Calculated properties

Task: estimate the hybrid DFT (HSE06) result for Zr on Ga's site next to a vacancy of Ga in beta-Ga2O3 [C2/m] (on the Ga site with 4 O neighbours at a mean 1.84 Å and the Ga site with 4 O neighbours at a mean 1.84 Å, net spin 2 μB at charge +2 and 1 μB at charge +1) (remark: the same atoms are lower as another defect; one charge is never the lowest (negative U); the pair isn't bound at some charges; the carrier changes its orbital on the way; one vibration describes it poorly; the host also self-traps holes; such barriers missed their lab check, and real ones can be far lower).
Answer: hole capture barrier from Marcus theory (initial charge state +1) 0.08 eV

Q: What does PBEsol on HSE06 geometries give for the point defect Ruᵢ in gallium mononitride (charge +1, spin 1/2, about Cs symmetry, nucleus: Ga with 4 N at 1.93 to 1.95 Å, 3.93 Å from the atom with the most spin) (remark: this charge is never the stable one; the isotropic part lacks core polarization)?
A: The Fermi contact term for ⁶⁹Ga is 67.2 MHz and the ⁶⁹Ga anisotropic hyperfine parameter b (A∥ = a + 2b) is 5.00 MHz.

Q: What does r2SCAN + one-dimensional multiphonon theory with HSE06 coupling give for vanadium (V, which isn't a vacancy) on Al's site in α-Al2O3 [R-3c] (net spin 1 μB at charge +1 and 2 μB at charge 0) (remark: from an extrapolated curve; depends on where the coupling is taken; such values missed their lab check badly, and real capture can be far faster)?
A: The direct non-radiative multiphonon capture cross-section for holes at 300 K, defect initially in charge state 0 is 3.2e-18 cm².

Task: estimate the HSE06 on r2SCAN geometries result for an O atom (bonded to 1 In, 1 Ga and 2 Zn; 2.71 Å from the defect) at an O vacancy holding two H (charge 0; as two H on metals; the missing O was bonded to 2 In, 1 Ga and 1 Zn; nearest metals Zn at 2.1 Å, Ga at 2.1 Å, In at 2.2 Å, In at 2.3 Å and In at 3.4 Å) in amorphous In-Ga-Zn oxide (In:Ga:Zn = 5:1:3) (remark: such values missed their lab check; a learned potential made the glass).
Answer: ¹⁷O NMR quadrupolar coupling parameter C_Q -2.64 MHz

Task: estimate the r2SCAN+rVV10 result for the band of the antisymmetric Si-N stretch of NH2 bonded to two Si (one mode per cell) at the reacting site before the step N-MoCl4* + NH3 → N-MoCl3(NH2)* + HCl (earlier: MoCl5 binds at N-H and loses Cl as HCl; one surface proton had also moved) on β-Si₃N₄(0001) functionalized with NH₂ at 6.0/nm² and NH at 6.0/nm² (in-plane cell area of 1.5 nm²).
Answer: d_avg of the bonds involved in the stretching mode 1.834 angstrom and bond-parallel Cartesian force constant k_∥ between the two bonded atoms 9.1 eV/Å²

Q: What does ωB97X-D3(BJ) give for the gas-phase abstraction by CH₃ from Ir(N,N'-dimethylacetamidinate)(CO)₂, giving Ir(CH₃NC(CH₃)NCH₂)(CO)₂ + CH₄ (Me-amd: N,N'-dimethylacetamidinate)?
A: The first product's Hirshfeld charge on iridium is 0.03 e, the C–H internuclear separation for the new bond in the second-listed product is 1.10 angstrom, the Mayer bond order between the newly bonded C and H atoms in the second product is 1.00 and the Hirshfeld charge at the C center of the second product is -0.17 e.

Q: What does rev-vdW-DF2 give for an ordered monolayer of the sulfonic acid C6H6O3S (R-SO3H → RSO3* + H*, R = phenyl, H* on a surface anion) on uncoated hexagonal La₂O₃ (0001) (coverage 2.99 molecules nm⁻², 2 per surface cell) (remark: not checked against measurements; includes a rearrangement of the surface)?
A: The SAM formation energy per molecule vs the unfunctionalized surface and gas-phase precursor (negative if exothermic) is -2.76 eV and the reaction energy per unit area relative to the uncoated surface and gas-phase molecules (negative = favorable) is -8.3 eV/nm².

Task: estimate the hybrid DFT (HSE06) result for a Ga vacancy with added 2 H near the interface of Al₂O₃ on GaN(0001) (depth 3.4 Å in the GaN, Ga-polar (0001) face against Al₂O₃, interface 1) (remark: one site in one model; a metastable level; this method missed its lab check).
Answer: E(0/-1) − E_V, with E_V of GaN 1.08 eV

Q: What does r2SCAN+rVV10 give for the reaction H2O(g) → O(surface) + H2(g) on O adsorbed on clean InP(110), coverage 2.0 nm⁻² (surface area of 1.47 nm² per cell) (remark: this method missed its lab check on metals; a rebuilt layer, which a real surface needn't reach)?
A: The average reaction energy from zero to this coverage is -0.38 eV.

Task: estimate the one-shot HSE06 on r2SCAN+rVV10 orbitals and geometries result for a free-standing (100) film of 6 cation layers cut from antipolar orthorhombic (Pbca) HfO2 (indexed on a 10.0 × 5.2 × 5.0 Å cell, with 1 × (3 O replaced by 2 N) on each face per 26 Å² cell) (remark: not checked against measurements; the bare film is only metastable).
Answer: energy to replace 3 O of the bare film with 2 N, using NH₃ and producing H₂O (negative if favored) 4.556 eV and shift in bulk-based ionization potential from the bare-slab value (averaged over both surfaces) -0.30 eV

Q: What does r2SCAN ΔSCF give for the Zr_In-Mg_In complex in cubic indium sesquioxide (charge 0, on the In site with 6 O at 2.18 Å and the In site with 6 O at 2.13 to 2.23 Å, atom: Zr with 6 O at 2.05 to 2.20 Å, part of the defect) (remark: such values missed their lab check, which had only other elements)?
A: The ΔE_B(Zr 3d) relative to Zr_In (q = +1) is -0.43 eV, the initial-state contribution to the Zr 3d core-level shift relative to substitutional Zr on the In site in charge state +1 is -0.44 eV and the final-state contribution to the Zr 3d core-level shift relative to Zr on the In site in charge state +1 is 0.01 eV.

Q: What does transition-state theory on RPBE//r2SCAN+rVV10 give for the ligand transfer F* + CCl4 → Cl* + CFCl3, which hands Cl to a top La atom (originally bonded to 9 F) on LaF₃(0001) facet (surface area of 1.33 nm² per cell) (remark: r2SCAN+rVV10 missed its lab check on barriers; a lower path may exist; other bonds change too)?
A: The log10 of the rate per vacant site in s⁻¹ for barrier crossing from the gas phase, 1 Torr and 150 °C is -21.7, the log10 of the rate per vacant site in s⁻¹ for barrier crossing from the gas phase, 1 Torr and 250 °C is -17.1 and the log10 of the rate per vacant site in s⁻¹ for barrier crossing from the gas phase, 1 Torr and 350 °C is -13.9.